DFT results

| formula | case | method | remark | result |
|---|---|---|---|---|
| the reaction OH* → H* + O* on Si-terminated tetragonal MoSi2(112) precovered with 14.5 O per nm² | 1.24 nm² cell | r²SCAN+rVV10//rev-vdW-DF2 | the same calculation in rev-vdW-DF2 missed its lab check on clean surfaces' barriers; the surface itself rearranges; the layer has a lower arrangement that the search missed; counts from the reactant's rearranged layer; the top may be too high, as its layer is in a higher form than the reactant's; may include a further rebuilding of the surface | activation barrier for the back reaction starting from separately adsorbed products 1.47 eV |
| CH3CH2OH* → CH3CHOH* + H* on ethylbenzene-precovered Ru(0001) (1.3 molecules/nm²) | 1.59 nm² cell, PhEt: ethylbenzene | RPBE//rev-vdW-DF2 | - | activation barrier for the back reaction starting from separately adsorbed products 1.11 eV |
| reaction H2* → 2 H* on Mo(110) precovered with 2.3 PhEt per nm² | 1.75 nm² cell, PhEt: ethylbenzene | rev-vdW-DF2 | this method missed its lab check on clean surfaces' barriers | activation barrier for the back reaction starting from separately adsorbed products 1.03 eV; ETS relative to the gas-phase reactant -0.33 eV |
| the reaction CCHC* → CHC* + C* on Rh(111) precovered with 13.9 O per nm² | 1.01 nm² cell | rev-vdW-DF2 | this method missed its lab check on clean surfaces' barriers; an adsorbed atom has sunk below the surface; the saddle has no imaginary mode on a rigid slab; the surface itself rearranges; the layer rearranges into a higher form than its reference, and a lower one may exist; the barrier may be too low, as DFT didn't follow the whole path | activation barrier for the back reaction starting from separately adsorbed products 2.35 eV |
| reaction Si3H8* + Cl* → SiH3SiH2SiH2* + HCl* on Si-terminated C54-TiSi2(111) precovered with 10.3 Cl per nm² | surface cell area 1.36 nm² | RPBE//rev-vdW-DF2 | the surface itself rearranges; the layer rearranges into a lower form than its reference; an adsorbed state may be short-lived; the layer has a lower arrangement that the search missed; the barrier may be too high, as the path starts above the reactants' lowest state; may include a further rebuilding of the surface | activation barrier for the back reaction starting from separately adsorbed products 2.37 eV |
| reaction Ru(cyclo[C(CHCH3)CHCHCHCH])* → Ru* + cyclo[C(CHCH3)CHCHCHCH]* on Al-terminated RuAl(100) precovered with 7.4 Al per nm² | surface cell area 1.07 nm² | RPBE//rev-vdW-DF2 | an adsorbed state may be short-lived; a lower path, on which other bonds change too, may exist; only an estimate, as no saddle converged | activation barrier for the back reaction starting from separately adsorbed products 0.64 eV |